Formula & Symmetry & Theory & Remark & Result \\
\hline
LiCu2Si & Fm-3m & DFT-PBEsol & - & C$_{44}$ 106.2 GPa; ν (Hill average) 0.277; longitudinal acoustic velocity (polycrystalline average) 5.853 km/s; polycrystalline shear wave velocity 3.251 km/s; Debye temperature Θ$_{D}$ from the average sound velocity 477.6 K \\
SrAu$_{2}$Al & R$\bar{3}$m, rhombohedral & PET-MAD-S 1.6 (machine-learned potential) & - & C$_{44}$ 24.22 GPa; ν (Hill average) 0.303; longitudinal acoustic velocity (polycrystalline average) 3.410 km/s; polycrystalline shear wave velocity 1.812 km/s; Debye temperature Θ$_{D}$ from the average sound velocity 210.3 K \\
Mg3AsCl3 & Pm-3m & N12 & - & C$_{44}$ 33.30 GPa; ν (Hill average) 0.228; longitudinal acoustic velocity (polycrystalline average) 5.795 km/s; polycrystalline shear wave velocity 3.438 km/s; Debye temperature Θ$_{D}$ from the average sound velocity 414.7 K \\
Nb$_{5}$Fe & P4/mmm, tetragonal & MACE-MPA-0 (machine-learned potential) & - & C$_{44}$ 14.42 GPa; ν (Hill average) 0.430; longitudinal acoustic velocity (polycrystalline average) 5.125 km/s; polycrystalline shear wave velocity 1.797 km/s; Debye temperature Θ$_{D}$ from the average sound velocity 236.5 K \\
Ti$_{2}$TaMo$_{2}$ & R$\bar{3}$m, rhombohedral & MACE-MPA-0 (machine-learned potential) & - & C$_{44}$ 78.40 GPa; ν (Hill average) 0.343; longitudinal acoustic velocity (polycrystalline average) 5.418 km/s; polycrystalline shear wave velocity 2.649 km/s; Debye temperature Θ$_{D}$ from the average sound velocity 348.5 K \\
Y$_{2}$ZrAl$_{6}$ & P6/mmm, hexagonal & PET-OMat-S (machine-learned potential) & - & C$_{44}$ 74.64 GPa; ν (Hill average) 0.196; longitudinal acoustic velocity (polycrystalline average) 6.412 km/s; polycrystalline shear wave velocity 3.941 km/s; Debye temperature Θ$_{D}$ from the average sound velocity 478.1 K \\
Ru$_{2}$CoAl$_{3}$ & P4/mmm, tetragonal & PET-OMat-S (machine-learned potential) & - & C$_{44}$ 120.5 GPa; ν (Hill average) 0.272; longitudinal acoustic velocity (polycrystalline average) 6.597 km/s; polycrystalline shear wave velocity 3.692 km/s; Debye temperature Θ$_{D}$ from the average sound velocity 520.6 K \\
V$_{2}$Pd & P4/nmm, tetragonal & PET-OMAD-S (machine-learned potential) & - & C$_{44}$ 56.25 GPa; ν (Hill average) 0.376; longitudinal acoustic velocity (polycrystalline average) 5.476 km/s; polycrystalline shear wave velocity 2.441 km/s; Debye temperature Θ$_{D}$ from the average sound velocity 344.2 K \\
Cu$_{4}$TiTe$_{4}$ & I$\bar{4}$2m, tetragonal & PET-OMAD-S (machine-learned potential) & - & C$_{44}$ 27.71 GPa; largest normal-mode wavenumber at the simulation cell's Brillouin-zone center 273.3 cm⁻¹; ν (Hill average) 0.322; longitudinal acoustic velocity (polycrystalline average) 3.749 km/s; polycrystalline shear wave velocity 1.922 km/s; Debye temperature Θ$_{D}$ from the average sound velocity 224.8 K \\
Mg2Zn3Se4Te & R3m & SevenNet-l3i5 (machine-learned potential) & - & C$_{44}$ 14.80 GPa; ν (Hill average) 0.331; longitudinal acoustic velocity (polycrystalline average) 4.014 km/s; polycrystalline shear wave velocity 2.016 km/s; Debye temperature Θ$_{D}$ from the average sound velocity 226.6 K \\
Hg$_{2}$SiGeP$_{4}$ & I$\bar{4}$, tetragonal & PET-OMat-S (machine-learned potential) & - & C$_{44}$ 50.13 GPa; ν (Hill average) 0.272; longitudinal acoustic velocity (polycrystalline average) 4.535 km/s; polycrystalline shear wave velocity 2.538 km/s; Debye temperature Θ$_{D}$ from the average sound velocity 298.2 K \\
SrCd$_{4}$ & I4/mmm, tetragonal & PET-MAD-S 1.6 (machine-learned potential) & doubtful: it relaxed to a cell whose proportions differ from the given one's by over 8% & C$_{44}$ 16.65 GPa; ν (Hill average) 0.384; longitudinal acoustic velocity (polycrystalline average) 2.864 km/s; polycrystalline shear wave velocity 1.241 km/s; Debye temperature Θ$_{D}$ from the average sound velocity 139.5 K \\
ordered In0.25Ga0.25Al0.5Sb & I-4 & PET-MAD-S 1.6 (machine-learned potential) & - & C$_{44}$ 32.39 GPa; ν (Hill average) 0.280; theoretical Vickers hardness (H$_{v}$, empirical model) 3.706 GPa; longitudinal acoustic velocity (polycrystalline average) 4.044 km/s; polycrystalline shear wave velocity 2.235 km/s; Debye temperature Θ$_{D}$ from the average sound velocity 236.9 K \\
HfCr$_{2}$SiC$_{4}$ & P3m1, trigonal & MACE-MPA-0 (machine-learned potential) & - & C$_{44}$ 54.74 GPa; ν (Hill average) 0.371; longitudinal acoustic velocity (polycrystalline average) 5.893 km/s; polycrystalline shear wave velocity 2.670 km/s; Debye temperature Θ$_{D}$ from the average sound velocity 395.9 K \\
ScSnTe & P4/nmm, tetragonal & PET-OMat-S (machine-learned potential) & - & C$_{44}$ 25.72 GPa; ν (Hill average) 0.259; longitudinal acoustic velocity (polycrystalline average) 3.925 km/s; polycrystalline shear wave velocity 2.238 km/s; Debye temperature Θ$_{D}$ from the average sound velocity 252.3 K \\
Rb$_{2}$TiCl$_{4}$Br$_{2}$ & I4/mmm, tetragonal & PET-OMat-S+D3(BJ) (machine-learned potential) & - & C$_{44}$ 9.93 GPa; ν (Hill average) 0.289; longitudinal acoustic velocity (polycrystalline average) 2.718 km/s; polycrystalline shear wave velocity 1.481 km/s; Debye temperature Θ$_{D}$ from the average sound velocity 160.2 K \\
BaAuPb3 & I4mm & PET-OMat-S (machine-learned potential) & doubtful: it relaxed to a cell whose proportions differ from the given one's by over 8% & C$_{44}$ 6.66 GPa; ν (Hill average) 0.420; longitudinal acoustic velocity (polycrystalline average) 2.186 km/s; polycrystalline shear wave velocity 0.809 km/s; Debye temperature Θ$_{D}$ from the average sound velocity 85.13 K \\
AgAlGeS4 & I-4 & MACE-MPA-0 (machine-learned potential) & - & C$_{44}$ 22.69 GPa; largest normal-mode wavenumber at the simulation cell's Brillouin-zone center 417.7 cm⁻¹; ν (Hill average) 0.284; longitudinal acoustic velocity (polycrystalline average) 4.053 km/s; polycrystalline shear wave velocity 2.227 km/s; Debye temperature Θ$_{D}$ from the average sound velocity 261.0 K \\
ZrAgGe$_{2}$ & P4/nmm, tetragonal & SevenNet-l3i5 (machine-learned potential) & - & C$_{44}$ 40.75 GPa; ν (Hill average) 0.342; longitudinal acoustic velocity (polycrystalline average) 4.623 km/s; polycrystalline shear wave velocity 2.264 km/s; Debye temperature Θ$_{D}$ from the average sound velocity 285.6 K \\
ScZr$_{2}$Zn & I$\bar{4}$m2, tetragonal & PET-OMAD-S (machine-learned potential) & doubtful: the cell is unstable against strain in DFT & C$_{44}$ 40.88 GPa; ν (Hill average) 0.290; longitudinal acoustic velocity (polycrystalline average) 4.574 km/s; polycrystalline shear wave velocity 2.488 km/s; Debye temperature Θ$_{D}$ from the average sound velocity 305.5 K \\
Hg$_{2}$ZnSeTe$_{2}$ & I$\bar{4}$m2, tetragonal & DFT (LDA) & - & C$_{44}$ 24.66 GPa; ν (Hill average) 0.350; longitudinal acoustic velocity (polycrystalline average) 3.184 km/s; polycrystalline shear wave velocity 1.530 km/s; Debye temperature Θ$_{D}$ from the average sound velocity 165.3 K \\
Cd3Hg2Zn2Se7 & R3m & DFT-PBEsol & - & C$_{44}$ 14.87 GPa; ν (Hill average) 0.358; longitudinal acoustic velocity (polycrystalline average) 3.480 km/s; polycrystalline shear wave velocity 1.636 km/s; Debye temperature Θ$_{D}$ from the average sound velocity 183.5 K \\
MgPd$_{2}$Ag$_{3}$ & P6/mmm, hexagonal & PET-OMat-S (machine-learned potential) & - & C$_{44}$ 33.73 GPa; ν (Hill average) 0.320; longitudinal acoustic velocity (polycrystalline average) 4.132 km/s; polycrystalline shear wave velocity 2.128 km/s; Debye temperature Θ$_{D}$ from the average sound velocity 265.3 K \\
Pb$_{2}$ZnI$_{6}$ & P$\bar{3}$1m, trigonal & PET-OMAD-S+D3(BJ) (machine-learned potential) & - & C$_{44}$ 6.22 GPa; ν (Hill average) 0.329 \\
Al$_{3}$BAs$_{3}$Sb & P3m1, trigonal & MACE-MPA-0 (machine-learned potential) & - & C$_{44}$ 26.06 GPa; ν (Hill average) 0.323; theoretical Vickers hardness (H$_{v}$, empirical model) 4.433 GPa; longitudinal acoustic velocity (polycrystalline average) 5.273 km/s; polycrystalline shear wave velocity 2.697 km/s; Debye temperature Θ$_{D}$ from the average sound velocity 318.4 K \\
Hg2Zn3STe4 & R3m & DFT-PBEsol & - & C$_{44}$ 17.07 GPa; ν (Hill average) 0.337; longitudinal acoustic velocity (polycrystalline average) 3.286 km/s; polycrystalline shear wave velocity 1.631 km/s; Debye temperature Θ$_{D}$ from the average sound velocity 178.1 K \\
Hf2ZrS4Se2 & P3m1 & SevenNet-l3i5+D3(BJ) (machine-learned potential) & - & C$_{44}$ 15.09 GPa; ν (Hill average) 0.249 \\
FrNa$_{2}$AsTe$_{4}$ & I$\bar{4}$2m, tetragonal & PET-MAD-S 1.6 (machine-learned potential) & - & C$_{44}$ 3.07 GPa; ν (Hill average) 0.368; longitudinal acoustic velocity (polycrystalline average) 2.321 km/s; polycrystalline shear wave velocity 1.062 km/s; Debye temperature Θ$_{D}$ from the average sound velocity 103.5 K \\
CaAl$_{2}$Te$_{4}$ & P4/nbm, tetragonal & SevenNet-l3i5 (machine-learned potential) & - & C$_{44}$ 15.50 GPa; ν (Hill average) 0.300; longitudinal acoustic velocity (polycrystalline average) 3.092 km/s; polycrystalline shear wave velocity 1.653 km/s; Debye temperature Θ$_{D}$ from the average sound velocity 172.8 K \\
TaRhNi$_{2}$ & I$\bar{4}$m2, tetragonal & MACE-MPA-0 (machine-learned potential) & - & C$_{44}$ 126.2 GPa; ν (Hill average) 0.303; longitudinal acoustic velocity (polycrystalline average) 5.436 km/s; polycrystalline shear wave velocity 2.889 km/s; Debye temperature Θ$_{D}$ from the average sound velocity 405.0 K \\
Cd$_{2}$Hg$_{2}$SSe$_{3}$ & P3m1, trigonal & DFT-PBEsol & - & C$_{44}$ 12.58 GPa; ν (Hill average) 0.374; longitudinal acoustic velocity (polycrystalline average) 3.290 km/s; polycrystalline shear wave velocity 1.474 km/s; Debye temperature Θ$_{D}$ from the average sound velocity 163.8 K \\
BaZnSi & P-6m2 & PET-OMat-S (machine-learned potential) & - & C$_{44}$ 23.85 GPa; ν (Hill average) 0.228; longitudinal acoustic velocity (polycrystalline average) 4.123 km/s; polycrystalline shear wave velocity 2.447 km/s; Debye temperature Θ$_{D}$ from the average sound velocity 268.1 K \\